Simulation summary

Q: What does r2SCAN on HSE06 geometries give for Ge on La's site next to a vacancy of La in hexagonal La2O3 in P-3m1 (charge -1, spin 1/2, about C1 symmetry, nucleus: La with 7 O at 2.34 to 2.71 Å, 2.71 Å from the atom with the most spin) (remark: this charge is never the stable one; the isotropic part lacks core polarization)?
A: The ¹³⁹La isotropic hyperfine coupling constant is -17.7 MHz and the ¹³⁹La dipolar hyperfine term A_dip (A∥ = A_iso + 2A_dip) is 0.79 MHz.